| compound | space group | case | method | remark | result |
|---|---|---|---|---|---|
| amorphous oxide with a metal composition of In:Ga:Zn = 1:2:1 | - | metal atom (of those within 4 Å) whose 1s level changes most at interstitial H (charge +1) | LAK ΔSCF on r²SCAN geometries | not checked against measurements; a learned potential made the glass; without the cell's charged background, about 0.2 eV higher per unit of positive charge; some sites include a lasting rearrangement of the glass | site-averaged Ga 2p CLS (5 Ga sites, site BE minus mean Ga BE in the defect-free film) 0.16 eV; minimum Ga 2p core-level shift (CLS) across 5 Ga sites, referenced to the mean Ga binding energy in the defect-free film -0.23 eV; highest Ga 2p core-level shift among 5 Ga sites, relative to the mean Ga 2p binding energy of the defect-free film 0.86 eV; site-averaged In 3d CLS (5 In sites, site BE minus mean In BE in the defect-free film) 0.26 eV; minimum In 3d core-level shift (CLS) across 5 In sites, referenced to the mean In binding energy in the defect-free film 0.08 eV; highest In 3d core-level shift among 5 In sites, relative to the mean In 3d binding energy of the defect-free film 0.44 eV |
| HfSi (1 1 0) | Pnma, No. 62 | outer planes as cut: Hf/Si/Si/Hf at depths of 0.0/0.4/0.7/1.2 Å, axes: 6.9 × 3.8 × 5.2 Å | rev-vdW-DF2 | not checked against measurements | surface energy σ 2.01 J/m² |
| freestanding (100)-oriented film of θ-phase Al2O3 (C2/m, 6 cation layers thick) | - | 1 H2O adsorbed per side per 33 Å², (2×1) surface unit cell, indices of the 11.8 × 2.9 × 5.6 Å bulk cell | r²SCAN on r²SCAN+rVV10 geometries | the same calculation in r2SCAN+rVV10 missed its lab check | surface energy σ (mean of both faces, relative to the crystal and free H2O at 0 K) 0.46 J/m²; energy of adsorption on the initially bare film, per H2O (negative when energetically favoured) -0.694 eV |
| reaction Al(CH3CH(CH2)CH3)3* → Al(CH3CH(CH2)CH3)2* + CH3CH(CH2)CH3* on Al-terminated γ-TiAl(110) | - | - | rev-vdW-DF2 | this method missed its lab check | barrier height from the adsorbed reactant to the transition state 0.03 eV; transition-state energy relative to the gas-phase reactant -1.09 eV |
| Br adatom layer on the (110) face of molybdenum | - | A = 1.12 nm² | RPBE//rev-vdW-DF2 | - | average formation energy per adsorbate at a coverage of 0.9 nm⁻², relative to gas-phase Br2 -2.33 eV; average formation energy per adsorbate at a coverage of 1.8 nm⁻², relative to gas-phase Br2 -2.35 eV; average formation energy per adsorbate at a coverage of 3.6 nm⁻², relative to gas-phase Br2 -2.36 eV; average formation energy per adsorbate at a coverage of 5.3 nm⁻², relative to gas-phase Br2 -2.27 eV; average formation energy per adsorbate at a coverage of 6.2 nm⁻², relative to gas-phase Br2 -2.17 eV; average formation energy per adsorbate at a coverage of 7.1 nm⁻², relative to gas-phase Br2 -2.13 eV |
| Ti | P63/mmc | randomly placed Al atoms on Ti sites, 3.1 per 100 lattice sites | PBEsol | - | root-mean-square displacement of atoms from their ideal lattice positions 0.03 Å; largest principal strain against the perfect crystal at equal volume (in any cell, uncertain by up to 2 points) 0.4 % |
| β-Si3N4 | - | Sn-on-Si substitution (SnSi), charge -2, atom: N with 2 Si at 1.68 Å and 1 Sn at 2.12 Å, 2.0 Å from the defect | PBEsol ΔSCF on r²SCAN geometries | such values missed their lab check | N 1s core-level shift relative to the same site in the perfect crystal -2.23 eV; N 1s binding energy minus its site-averaged value in the defect-free lattice -2.13 eV |
| rock salt AlN with Ca on 8.33% of the cation sites and Zr on 8.33% of the cation sites | - | stress-free, one quasi-random Al40Ca4Zr4N48 cell | r²SCAN+rVV10 | - | N effective coordination number 5.6; average bond length lav of N 2.067 Å |
| free pair of neutral manganese and gallium atoms | - | lowest potential curve found, separated-atom asymptote set to zero | scalar-relativistic PBE0 | not checked against measurements | interaction energy ΔE_int at 0.25 Å 8251.9 eV; interaction energy ΔE_int at 0.3 Å 5350.2 eV; interaction energy ΔE_int at 0.35 Å 3671.0 eV; interaction energy ΔE_int at 0.4 Å 2547.8 eV; interaction energy ΔE_int at 0.45 Å 1751.8 eV; interaction energy ΔE_int at 0.5 Å 1234.2 eV |
| gas-phase reaction NiF2 → NiF + F | - | - | ωB97M(2)//PBE0-D3(BJ) | the program warned about an electronic state | BDE at 298 K 470.3 kJ/mol |
| Mg3Ir | P63cm | r2SCAN structure | r²SCAN + Boltzmann transport with a constant mean free path | this method missed its lab check; the mean Hall coefficient's sign depends on the scattering that is assumed; the bands' parts of the mean Hall coefficient nearly cancel, so unequal scattering could change even its sign | ordinary Hall coefficient for B ∥ a and ωcτ ≪ 1 at 295 K (RH < 0 for electrons) -0.106 ×10⁻¹⁰ m³/C; low-field ordinary Hall coeff. (295 K, B ∥ c, n-type negative) -0.055 ×10⁻¹⁰ m³/C; orientation-averaged normal Hall coefficient at 295 K (low field, negative for n-type conduction) -0.089 ×10⁻¹⁰ m³/C |
| free pair of neutral phosphorus and iron atoms | - | spin treatment: unrestricted, state: lowest found | scalar-relativistic r²SCAN | - | S² expectation value at an internuclear distance of 1.1 Å 0.75; S² expectation value at an internuclear distance of 1.2 Å 3.76; S² expectation value at an internuclear distance of 1.3 Å 0.76; S² expectation value at an internuclear distance of 1.4 Å 0.78; S² expectation value at an internuclear distance of 1.5 Å 0.81; S² expectation value at an internuclear distance of 1.6 Å 0.90 |